Relaxed structures from a DFT study of these cases:
- an O vacancy with added F near the interface of Al2O3 on In-terminated InAs(001)
- an O vacancy near the interface of Al2O3 on In-terminated InAs(001)

They can include metastable forms and reference structures, such as a clean host or a free molecule. Learned potentials proposed many of the starting structures, and made any amorphous part.

A periodic cell (Al62As40FH2In48O103, charge +1), relaxed in r2SCAN:
256
Lattice="12.2171 0 0 0 12.2171 0 -0.1269 -0.2775 28.9809" pbc="T T T"
In 3.299 5.435 0.028
O 10.147 10.046 0.043
In 2.717 0.193 0.333
In 8.957 6.133 0.539
In 6.315 8.742 0.529
In 11.953 9.036 0.51
In 6.184 2.989 0.615
In 9.218 11.867 0.623
As 1.395 4.171 1.439
As 4.451 7.304 1.644
As 1.48 10.575 1.766
As 10.74 1.341 1.894
As 4.434 1.479 1.869
As 7.417 10.602 1.998
As 7.576 4.567 2.117
As 10.646 7.392 2.064
In 0.079 5.775 3.233
In 2.998 8.941 3.2
In 2.861 2.979 3.332
In 9.164 2.912 3.377
In 9.057 9.015 3.392
In 0.025 12.041 3.427
In 5.916 6.013 3.478
In 5.898 12.126 3.453
As 1.503 7.411 4.79
As 1.487 1.385 4.939
As 7.57 1.382 4.872
As 4.424 4.413 4.924
As 10.722 4.393 4.886
As 7.526 7.509 4.936
As 4.441 10.454 4.866
As 10.635 10.521 4.89
In 9.111 5.924 6.348
In 12.151 8.919 6.345
In 6.022 2.888 6.397
In 2.964 5.965 6.449
In 6.009 9.012 6.448
In 2.974 12.006 6.417
In 9.076 12.035 6.397
In 12.14 2.855 6.462
As 4.52 1.32 7.924
As 7.575 4.411 7.905
As 10.624 7.417 7.922
As 1.426 10.47 7.911
As 10.582 1.335 7.95
As 1.457 4.396 7.955
As 4.519 7.453 7.978
As 7.555 10.523 7.954
In 2.968 2.832 9.439
In 9.056 8.925 9.433
In 12.111 12 9.431
In 9.062 2.877 9.459
In 6.05 5.892 9.476
In 12.14 5.892 9.472
In 2.984 8.998 9.455
In 6.04 12.045 9.486
As 1.503 7.407 10.948
As 10.595 10.46 10.936
As 1.421 1.318 10.976
As 7.54 1.376 11.022
As 4.523 4.299 10.982
As 10.645 4.327 11.012
As 7.544 7.42 11.016
As 4.478 10.546 11
In -0.014 8.97 12.401
In 9.086 12.009 12.44
In 3.023 5.855 12.462
In 9.119 5.872 12.492
In 5.931 8.931 12.506
In 2.936 12.057 12.535
In 5.951 2.787 12.618
In 12.135 2.785 12.576
As 10.729 7.435 13.887
As 7.431 10.591 13.929
As 7.577 4.318 14.021
As 1.39 10.524 14.002
As 10.678 1.132 14.122
As 1.458 4.39 14.07
As 4.371 7.425 14.05
As 4.441 1.22 14.237
H 7.944 7.524 14.502
In 6.593 6.483 15.099
In 9.263 9.225 15.14
In 8.757 2.394 15.29
In 0.067 6.082 15.508
In 3.028 2.959 15.564
In 2.705 8.965 15.605
In 5.838 11.696 15.772
In 12.047 11.737 15.76
O 7.171 1.206 15.984
O 4.585 9.886 16.22
O 11.046 9.935 16.239
O 1.398 7.362 16.494
O 6.678 7.798 16.751
F 4.222 4.476 16.856
O 11.097 5.359 16.945
O 8.331 9.977 17.211
O 1.232 0.029 17.28
O 8.938 2.628 17.331
Al 5.189 8.597 17.259
O 2.297 2.559 17.465
O 9.612 7.836 17.469
O 4.224 7.204 17.648
Al 7.206 1.323 17.74
O 11.409 1.607 17.683
O 8.155 5.305 17.683
Al 9.749 6.043 17.706
O 1.972 9.601 17.672
Al 7.921 8.358 17.81
Al 10.781 9.215 17.808
O 6.004 0.011 17.94
Al 0.856 1.601 18.039
Al 1.365 8.034 18.111
Al 4.059 5.592 18.19
Al 8.216 3.76 18.444
O 8.604 0.499 18.5
Al 1.949 11.145 18.454
Al 9.962 1.738 18.642
O 6.676 2.824 18.642
O 5.765 9.555 18.623
Al 8.715 11.014 18.555
O 10.463 10.674 18.793
O 11.974 8.414 18.857
Al 5.124 11.176 19.016
O 3.482 11.573 19.025
Al 2.802 3.015 19.124
O 2.733 4.79 19.116
O 5.419 5.157 19.355
O 2.256 7.334 19.431
O 7.542 7.676 19.398
O 9.899 5.957 19.456
O 1.443 2.071 19.721
O 9.127 3.004 19.785
O 8.075 10.147 19.914
O 0.825 11.503 19.903
Al 5.78 3.473 20.021
Al 6.323 6.529 19.978
O 4.22 2.59 20.113
Al 11.243 11.508 20.149
O 10.63 0.928 20.244
O 11.489 3.441 20.209
O 0.153 6.179 20.335
Al 6.547 9.171 20.291
Al 11.043 5.059 20.439
O 5.228 7.822 20.434
Al 1.867 5.701 20.463
Al 3.488 7.9 20.539
Al 11.651 7.837 20.553
Al 9.015 6.669 20.838
O 5.585 10.746 20.792
O 9.899 8.187 20.963
Al 10.077 2.372 21.241
Al 0.561 2.789 21.213
O 7.419 6.066 21.265
O 2.994 9.423 21.251
Al 1.624 -0.089 21.417
Al 8.963 9.755 21.434
O 6.681 3.605 21.524
O 3.088 6.484 21.521
O 10.643 10.551 21.526
O 5.958 1.094 21.64
O 1.57 4.239 21.612
O 3.375 0.035 21.67
Al 4.236 1.614 21.686
O 10.092 5.56 21.846
O 0.311 8.287 21.967
O 7.376 8.824 21.977
Al 4.129 10.607 21.981
O 1.022 1.339 22.171
O 8.312 11.226 22.288
Al 6.623 11.763 22.268
O 8.821 1.755 22.37
O 11.298 2.779 22.546
Al 1.683 9.331 22.519
O 0.887 10.923 22.476
Al 7.094 2.204 22.575
Al 7.06 5.183 22.762
O 3.866 2.697 22.957
O 5.259 5.189 22.983
Al 4.003 6.432 22.995
Al 11.464 10.772 23.102
O 4.823 7.937 23.196
O 5.422 10.922 23.207
Al 9.017 0.23 23.442
Al 1.416 4.614 23.381
Al 6.532 8.183 23.433
O 10.891 0.212 23.526
O 8.493 4.426 23.499
O 0.046 5.67 23.484
Al -0.017 1.603 23.628
Al 10.355 5.23 23.615
O 3.068 10.381 23.621
O 7.189 0.616 23.767
Al 0.016 7.514 23.815
Al 4.802 3.752 23.925
O 1.807 8.235 23.861
O 7.22 6.639 24.003
O 6.401 2.915 24.144
O 2.801 5.579 24.057
O 11.54 9.392 24.191
O 1.029 3.154 24.287
O 10.405 6.903 24.306
Al 4.306 11.32 24.473
O 8.951 11.346 24.931
O 4.532 0.713 25.039
O 6.595 9.089 25.01
Al 8.358 3.653 25.087
Al 2.711 9.181 25.085
O 0.73 0.878 25.228
O 10.126 4.16 25.236
Al 6.522 1.306 25.32
O 4.538 4.566 25.543
Al 7.517 10.48 25.558
Al 3.389 5.949 25.732
O 0.352 7.538 25.702
Al 7.35 6.438 25.807
O 3.597 7.749 25.795
O 4.242 10.169 25.812
O 8.214 2.03 25.859
Al 1.341 2.47 25.875
Al 12.021 9.304 25.93
O 1.477 10.147 26.032
O 7.298 4.65 26.146
Al 10.48 6.981 26.056
Al 5.226 8.445 26.227
O 6.477 11.759 26.216
O 11.426 10.959 26.407
Al 0.741 11.787 26.432
O 8.777 7.154 26.519
Al 9.743 11.213 26.534
Al 4.136 1.425 26.616
O 5.884 6.885 26.61
O 5.681 2.285 26.67
O 2.812 2.437 26.708
Al 10.93 4.044 26.799
Al 5.7 4.082 26.774
O 8.471 10.006 26.948
O 0.196 3.128 27.005
O 11.397 5.728 27.039
O 10.763 8.495 26.983
O 2.286 5.641 27.065
Al 5.148 11.007 27.14
Al 0.762 6.599 27.177
Al 8.745 1.816 27.58
O 4.076 0.013 27.736
O 9.55 0.253 27.689
Al 9.123 8.617 27.81
O 5.541 9.427 27.754
O 10.063 2.945 27.883
O 1.001 0.387 27.997
H 9.07 5.051 28.044
O 5.042 4.262 28.4
O 0.967 7.58 28.55
O 7.555 1.592 28.806
In 11.943 2.069 28.805
O 8.037 7.758 28.959

A periodic cell (Al62As40FH2In48O103, charge -1), relaxed in r2SCAN:
256
Lattice="12.2171 0 0 0 12.2171 0 -0.1269 -0.2775 28.9809" pbc="T T T"
In 3.268 5.428 0.015
In 2.659 0.187 0.326
In 8.964 6.122 0.527
In 6.306 8.726 0.494
In 11.946 9.056 0.529
In 6.148 2.974 0.611
In 9.224 11.829 0.632
As 1.397 4.143 1.428
As 4.46 7.279 1.621
As 4.421 1.44 1.85
As 1.493 10.558 1.779
As 10.755 1.297 1.891
As 10.669 7.366 2.044
As 7.425 10.558 1.984
As 7.592 4.537 2.08
In 0.105 5.751 3.234
In 3.04 8.921 3.197
In 2.882 2.959 3.322
In 9.185 2.886 3.359
In 9.08 8.98 3.388
In 0.05 12.021 3.444
In 5.922 12.109 3.436
In 5.948 5.995 3.455
As 7.607 1.348 4.846
As 1.553 7.374 4.766
As 1.536 1.354 4.932
As 4.471 4.376 4.893
As 10.757 4.353 4.867
As 7.574 7.461 4.923
As 4.492 10.426 4.853
As 10.678 10.47 4.873
In -0.006 8.875 6.336
In 6.062 2.845 6.387
In 3.028 5.933 6.43
In 9.163 5.88 6.353
In 6.077 8.985 6.43
In 3.035 11.979 6.416
In 9.125 11.994 6.371
In -0.027 2.824 6.451
As 4.601 1.259 7.93
As 10.651 1.274 7.916
As 1.538 4.345 7.925
As 7.627 4.354 7.89
As 4.614 7.403 7.943
As 10.704 7.363 7.908
As 1.504 10.42 7.89
As 7.636 10.472 7.938
In 3.05 2.79 9.43
In 9.115 2.793 9.426
In 9.152 8.881 9.423
In 3.109 8.969 9.419
In -0.024 11.952 9.409
In 0.013 5.831 9.456
In 6.132 5.85 9.477
In 6.133 11.975 9.499
As 10.72 4.235 10.941
As 1.655 7.343 10.885
As 10.688 10.421 10.936
As 1.51 1.255 10.952
As 7.655 1.28 11.039
As 4.601 4.264 10.978
As 7.661 7.365 11.009
As 4.611 10.445 11.027
In 0.154 8.924 12.297
In 9.234 5.777 12.441
In -0.048 2.681 12.536
In 3.151 5.857 12.491
In 9.193 11.928 12.517
In 3.062 12.016 12.501
In 6.064 2.744 12.571
In 6.064 8.822 12.565
As 10.977 7.293 13.752
As 7.718 4.233 13.995
As 1.482 4.345 13.972
As 1.56 10.401 13.965
As 7.587 10.462 14.018
As 4.669 7.207 14.148
As 10.809 1.045 14.189
As 4.53 1.248 14.195
H 8.268 7.264 15.028
In 9.409 8.901 15.008
In 8.926 2.378 15.344
In 3.11 3.048 15.479
In 0.074 5.882 15.532
In 3.042 8.916 15.498
In 6.846 6.151 15.564
In -0.041 11.51 15.697
In 5.957 11.788 15.712
O 7.291 1.224 16.023
O 11.063 9.793 16.206
O 4.714 10.065 16.196
F 3.641 4.999 16.648
O 10.95 5.23 16.858
O 6.637 7.818 16.864
O 1.39 6.82 16.959
Al 5.224 8.754 17.246
O 1.2 0.094 17.269
O 3.918 7.63 17.347
O 2.385 2.621 17.392
O 8.96 2.701 17.392
O 9.555 7.786 17.433
O 8.565 9.962 17.418
O 8.06 5.329 17.507
O 1.691 9.655 17.532
Al 9.687 6.036 17.632
Al 2.934 6.207 17.728
Al 7.234 1.388 17.777
Al 10.521 9.34 17.797
O 11.465 1.869 17.856
Al 7.91 8.387 17.877
O 6.012 0.099 17.962
Al 0.92 1.691 17.974
Al 1.129 8.144 18.116
Al 1.865 11.155 18.422
Al 8.185 3.845 18.461
O 8.607 0.607 18.608
O 5.883 9.645 18.604
Al 9.98 1.859 18.742
O 6.693 2.865 18.673
Al 8.722 11.128 18.69
O 10.485 10.833 18.82
O 11.772 8.484 18.863
Al 2.892 3.2 19.003
O 2.534 4.936 19.029
Al 5.13 11.228 18.983
O 3.453 11.411 18.953
O 2.242 7.419 19.318
O 5.501 5.177 19.418
O 9.761 5.909 19.399
O 7.551 7.694 19.47
O 1.569 2.181 19.645
O 9.161 3.17 19.838
O 0.8 11.609 19.924
Al 5.788 3.584 20.03
Al 6.249 6.564 20.013
O 8.053 10.227 20.003
O 4.218 2.695 20.083
Al 11.218 11.615 20.203
O 0.061 6.215 20.284
O 5.168 7.919 20.35
Al 6.527 9.231 20.317
O 10.595 1.03 20.357
Al 10.94 5.075 20.418
O 11.487 3.465 20.474
Al 1.791 5.764 20.463
Al 3.439 7.982 20.505
Al 11.55 7.886 20.55
Al 8.917 6.696 20.815
O 5.53 10.806 20.776
O 9.827 8.201 20.992
Al 0.763 2.866 21.056
O 2.922 9.494 21.221
O 7.341 6.147 21.34
Al 10.038 2.482 21.378
Al 1.523 0.024 21.459
O 3.01 6.581 21.485
Al 8.922 9.782 21.497
O 10.593 10.599 21.543
O 3.278 0.141 21.628
Al 4.2 1.702 21.639
O 6.654 3.63 21.572
O 1.641 4.297 21.594
O 5.895 1.13 21.663
O 9.997 5.563 21.813
O 0.282 8.341 21.902
Al 4.052 10.7 21.933
O 7.317 8.864 22
O 0.787 1.474 22.133
Al 6.574 11.803 22.284
O 8.726 1.736 22.351
O 8.254 11.231 22.36
Al 1.614 9.401 22.494
O 0.817 11.013 22.497
Al 7.033 2.236 22.613
Al 7.011 5.177 22.774
O 3.759 2.747 22.925
O 10.937 3.054 22.93
O 5.195 5.208 22.983
Al 3.955 6.466 22.954
O 4.783 7.96 23.148
Al 11.394 10.84 23.126
O 5.338 10.973 23.179
Al 1.433 4.642 23.367
O 0.071 5.688 23.364
Al 6.485 8.18 23.43
Al 8.948 0.263 23.473
O 10.811 0.288 23.527
O 8.413 4.37 23.531
Al 10.389 5.023 23.54
O 2.998 10.438 23.586
Al 12.027 1.775 23.668
O 7.126 0.633 23.796
Al -0.025 7.491 23.775
O 1.766 8.27 23.801
Al 4.717 3.773 23.917
O 2.785 5.617 24.044
O 7.151 6.636 24.021
O 11.477 9.402 24.141
O 6.271 2.896 24.167
O 1.007 3.212 24.291
O 10.412 6.786 24.254
Al 4.239 11.347 24.459
O 4.447 0.733 25.04
O 6.532 9.11 24.994
Al 2.65 9.204 25.044
O 8.902 11.362 24.953
Al 8.335 3.678 25.149
O 0.61 0.954 25.225
Al 6.452 1.33 25.334
O 10.051 4.205 25.339
O 4.473 4.564 25.549
O 0.355 7.554 25.642
Al 7.459 10.497 25.555
Al 3.369 5.983 25.727
Al 7.271 6.427 25.809
O 3.544 7.781 25.755
O 4.183 10.186 25.788
O 8.153 2.044 25.883
Al 1.276 2.515 25.887
Al 11.972 9.301 25.878
Al 10.407 6.927 25.989
O 1.418 10.183 25.966
O 7.222 4.649 26.172
Al 5.166 8.471 26.207
O 6.41 11.77 26.21
O 11.374 10.958 26.363
Al 0.67 11.816 26.389
O 8.715 7.129 26.483
Al 4.061 1.427 26.623
O 5.802 6.901 26.595
Al 9.692 11.18 26.554
O 5.611 2.271 26.697
O 2.749 2.452 26.713
Al 5.632 4.062 26.776
Al 10.866 4.083 26.886
O 10.688 8.481 26.857
O 8.397 9.989 26.943
O 0.148 3.176 27.028
O 11.38 5.768 27.042
O 2.255 5.676 27.05
Al 0.735 6.647 27.137
Al 5.085 11.014 27.128
Al 8.71 1.796 27.598
O 4.008 0.01 27.726
O 9.507 0.231 27.694
O 5.482 9.436 27.74
Al 9.098 8.59 27.755
O 10.031 2.917 27.931
O 0.957 0.38 27.963
H 9.129 5.077 28.011
O 5.008 4.258 28.405
O 0.946 7.692 28.46
O 7.511 1.566 28.807
In 11.938 2.058 28.815
O 8.034 7.737 28.926
O 10.031 9.757 28.934

A periodic cell (Al62As40FH2In48O103, charge +1), relaxed in r2SCAN:
256
Lattice="12.2171 0 0 0 12.2171 0 -0.1269 -0.2775 28.9809" pbc="T T T"
In 3.266 5.43 0.02
In 2.672 0.168 0.333
In 8.957 6.12 0.529
In 6.3 8.725 0.491
In 11.934 9.042 0.496
In 6.151 2.953 0.592
In 9.199 11.846 0.625
As 1.388 4.154 1.445
As 4.452 7.288 1.637
As 1.473 10.549 1.781
As 10.741 1.302 1.91
As 4.416 1.448 1.864
As 7.413 10.562 1.994
As 7.576 4.532 2.081
As 10.655 7.375 2.051
In 0.094 5.766 3.228
In 3.022 8.929 3.197
In 2.875 2.974 3.325
In 9.175 2.901 3.36
In 9.071 8.994 3.381
In 0.04 12.023 3.442
In 5.913 12.115 3.437
In 5.939 5.997 3.451
As 1.533 7.391 4.787
As 1.516 1.371 4.936
As 7.593 1.364 4.863
As 4.454 4.4 4.911
As 10.741 4.375 4.878
As 7.554 7.481 4.926
As 4.472 10.441 4.864
As 10.655 10.49 4.889
In 9.144 5.908 6.343
In -0.027 8.9 6.337
In 6.053 2.878 6.383
In 3.008 5.955 6.443
In 6.059 9.004 6.432
In 3.013 12.001 6.409
In 9.106 12.017 6.383
In 12.171 2.84 6.451
As 4.57 1.305 7.923
As 10.625 1.306 7.938
As 1.505 4.37 7.942
As 7.611 4.392 7.899
As 10.668 7.399 7.916
As 1.474 10.456 7.897
As 4.583 7.442 7.963
As 7.606 10.504 7.957
In 3.025 2.82 9.435
In 9.095 2.84 9.433
In -0.031 5.863 9.45
In 9.13 8.922 9.436
In 3.068 9.01 9.424
In 12.159 11.974 9.419
In 6.116 5.896 9.475
In 6.104 12.041 9.483
As 1.587 7.391 10.876
As 1.477 1.286 10.963
As 7.619 1.341 11.039
As 4.59 4.295 10.969
As 10.682 4.285 10.973
As 7.633 7.411 11.025
As 4.554 10.542 11.006
As 10.662 10.454 10.965
In 0.101 8.937 12.346
In 3.096 5.881 12.421
In 12.153 2.732 12.534
In 9.205 5.835 12.482
In 6.055 8.964 12.503
In 9.159 11.993 12.504
In 3.016 12.064 12.535
In 6.048 2.806 12.594
As 10.918 7.339 13.833
As 7.667 4.313 14.041
As 1.46 4.397 13.952
As 4.485 7.431 13.992
As 1.506 10.452 13.991
As 7.549 10.564 14.016
As 10.754 1.129 14.178
As 4.496 1.304 14.204
H 8.071 7.46 14.724
In 9.368 9.017 15.041
In 6.618 6.421 15.18
In 8.885 2.452 15.391
In 3.038 3.067 15.475
In 0.049 5.883 15.563
In 2.954 9.04 15.632
In 12.113 11.606 15.707
In 5.91 11.846 15.744
O 7.255 1.268 16.022
O 11.046 9.867 16.209
O 4.736 10.079 16.165
F 3.622 5.004 16.599
O 10.953 5.118 16.846
O 6.632 7.772 16.813
O 1.384 6.823 16.958
O 3.906 7.654 17.218
Al 5.249 8.759 17.218
O 1.187 0.084 17.257
O 9.619 7.709 17.332
O 2.368 2.613 17.38
O 8.923 2.673 17.429
O 8.579 9.852 17.423
O 1.706 9.637 17.523
O 8.116 5.325 17.711
Al 9.744 5.962 17.684
Al 2.95 6.218 17.719
Al 7.241 1.38 17.792
O 11.439 1.816 17.82
Al 7.962 8.227 17.818
Al 10.535 9.305 17.791
O 6.008 0.084 17.948
Al 0.899 1.684 17.979
Al 1.148 8.122 18.146
Al 1.854 11.154 18.425
Al 8.169 3.808 18.535
O 8.616 0.55 18.573
O 5.852 9.636 18.594
O 6.681 2.823 18.721
Al 8.718 11.068 18.673
Al 9.975 1.82 18.753
O 10.483 10.793 18.819
O 11.789 8.466 18.864
O 3.448 11.421 18.915
Al 2.892 3.178 19.003
O 2.555 4.918 19.008
Al 5.124 11.219 18.993
O 2.336 7.408 19.273
O 5.476 5.157 19.441
O 9.929 6.005 19.444
O 7.571 7.682 19.44
O 1.555 2.167 19.631
O 9.171 3.131 19.864
O 0.8 11.586 19.917
Al 6.291 6.529 19.991
O 8.045 10.226 20.01
O 4.201 2.671 20.098
Al 5.768 3.566 20.058
Al 11.211 11.588 20.205
O 0.153 6.222 20.313
O 5.203 7.885 20.332
Al 6.54 9.21 20.293
O 10.608 1.011 20.351
O 11.507 3.458 20.467
Al 11.029 5.09 20.473
Al 1.851 5.717 20.477
Al 3.483 7.963 20.52
Al 11.553 7.865 20.562
Al 8.971 6.679 20.841
O 5.524 10.787 20.773
O 9.836 8.206 21.017
Al 0.77 2.84 21.065
O 2.932 9.47 21.222
O 7.387 6.116 21.318
Al 10.053 2.467 21.388
Al 1.529 -0.006 21.463
O 3.037 6.564 21.488
Al 8.918 9.774 21.504
O 3.284 0.117 21.626
O 6.657 3.617 21.588
O 1.668 4.263 21.602
O 10.592 10.593 21.552
O 5.903 1.116 21.669
Al 4.204 1.678 21.656
O 10.042 5.556 21.842
O 0.278 8.334 21.916
Al 4.061 10.676 21.944
O 7.318 8.848 21.989
O 0.804 1.448 22.136
Al 6.582 11.791 22.293
O 8.74 1.725 22.364
O 8.257 11.215 22.377
Al 1.621 9.378 22.5
O 0.823 10.987 22.498
Al 7.043 2.221 22.624
Al 7.032 5.173 22.772
O 3.784 2.729 22.944
O 10.966 3.032 22.927
O 5.216 5.202 22.995
Al 3.975 6.455 22.964
O 4.79 7.959 23.139
Al 11.4 10.818 23.132
O 5.342 10.966 23.186
Al 1.45 4.62 23.379
O 0.088 5.667 23.382
Al 6.494 8.18 23.428
Al 8.959 0.253 23.48
O 10.826 0.27 23.538
O 8.432 4.37 23.537
Al 10.403 5.008 23.569
O 3.004 10.422 23.594
Al 12.044 1.75 23.677
O 7.132 0.626 23.807
Al -0.015 7.473 23.793
O 1.767 8.256 23.816
Al 4.74 3.766 23.926
O 2.8 5.606 24.048
O 7.167 6.638 24.019
O 6.297 2.893 24.189
O 11.479 9.39 24.165
O 1.025 3.19 24.305
O 10.432 6.769 24.284
Al 4.242 11.343 24.465
O 6.543 9.107 24.998
O 8.912 11.365 24.964
O 4.462 0.724 25.064
Al 8.332 3.666 25.15
Al 2.658 9.194 25.053
O 0.627 0.933 25.245
Al 6.462 1.32 25.35
O 10.06 4.177 25.346
O 4.481 4.554 25.559
Al 7.47 10.494 25.561
Al 3.377 5.973 25.73
O 0.363 7.542 25.672
Al 7.289 6.43 25.81
O 3.558 7.77 25.76
O 4.192 10.18 25.794
O 8.157 2.038 25.904
Al 1.29 2.496 25.902
Al 11.981 9.291 25.896
Al 10.427 6.922 26.019
O 1.43 10.168 25.991
O 7.234 4.65 26.181
Al 5.179 8.464 26.208
O 6.426 11.766 26.229
O 11.384 10.942 26.393
Al 0.681 11.8 26.409
O 8.73 7.137 26.497
Al 4.073 1.423 26.642
O 5.823 6.9 26.607
Al 9.704 11.19 26.556
O 5.625 2.269 26.728
O 2.752 2.437 26.752
Al 5.642 4.067 26.786
Al 10.876 4.064 26.889
O 10.719 8.464 26.92
O 0.152 3.148 27.045
O 8.416 9.993 26.952
O 2.27 5.664 27.064
O 11.388 5.746 27.063
Al 5.092 11.009 27.131
Al 0.744 6.626 27.16
Al 8.717 1.794 27.609
O 4.02 0.002 27.747
O 9.538 0.24 27.705
O 5.487 9.431 27.747
Al 9.099 8.59 27.77
O 0.955 0.364 27.995
O 10.031 2.922 27.955
H 9.104 5.068 28.018
O 5.007 4.261 28.419
O 0.962 7.628 28.519
O 7.537 1.533 28.841
In 11.914 2.035 28.814
O 8.031 7.739 28.946
O 10.012 9.758 28.976
